First-principles data

Compound, System, Method, Remark, E − E_Pca2_1 [meV per formula unit]
"gallium and phosphorus co-doped Hf0.5Zr0.5O2, monoclinic P21/c polymorph, 3.12% and 3.12% of cation sites respectively", "unstressed, disorder represented by a single Hf15Zr15GaPO64 quasirandom cell", HSE06 on r2SCAN+rVV10 geometries, not checked against measurements, -72.8
"nonpolar Pbcn phase of HfO2 with 3.12% of the cations replaced by La, 3.12% by Y and 1.56% of the O atoms removed for charge neutrality", "unstressed, disorder represented by a single Hf30LaYO63 quasirandom cell", DFT-PBEsol, not checked against measurements, 74.6
"Sc/H co-doped Hf0.5Zr0.5O2 (antipolar o-phase, Pbca, 3.12% Sc on cation sites, 1.56% H on anion sites)", "unstressed, disorder represented by a single Zr16Hf15ScO63H quasirandom cell", r2SCAN+rVV10, not checked against measurements, -13.2
antipolar orthorhombic (Pbca) ZrO2 with La on 6.25% of the cation sites and W on 3.12% of the cation sites, "stress-free, one quasi-random Zr29La2WO64 cell", HSE06 on r2SCAN+rVV10 geometries, not checked against measurements, -6.6
t-phase Hf0.5Zr0.5O2 (P42/nmc) anion-doped with Se on 1.56% of the anion sublattice, "unstressed, disorder represented by a single Hf16Zr16O63Se quasirandom cell", DFT-PBEsol, "the same calculation in r2SCAN+rVV10 missed its lab check; the tetragonal cell is distorted, and is tetragonal only on average", 51.3
Zn/W co-doped tetragonal ZrO2 (P42/nmc) with 6.25% Zn and 6.25% W on the cation sites, "unstressed, disorder represented by a single Zr28Zn2W2O64 quasirandom cell", HSE06 on r2SCAN+rVV10 geometries, the same calculation in r2SCAN+rVV10 missed its lab check, 5.5
antipolar orthorhombic (Pbca) Hf0.5Zr0.5O2 where La occupies 6.25% of the cation sites and the O sublattice has 1.56% compensating and 3.12% uncompensated vacancies, "unstressed, disorder represented by a single Hf15Zr15La2O61 quasirandom cell", DFT (LDA), not checked against measurements, -8.9